Compound	Case	Method	Remark	log10 of the forward rate constant from the adsorbed state (s⁻¹) at 250 °C
methylated amorphous SiO2 as a model for SiOCH, with 2.8 Si–CH3 nm⁻² and 1.4 OH nm⁻²	reaction O-H* + Ge2H6 → O-GeH3* + GeH4, 1.45 nm² surface unit cell, gas-phase pressure of 10 Pa	transition-state theory on rev-vdW-DF2//r²SCAN+rVV10	this method missed its lab check on sticking probabilities; one patch of a glass that a learned potential made; the slab may have a lower form; with estimated vibrations	-6.2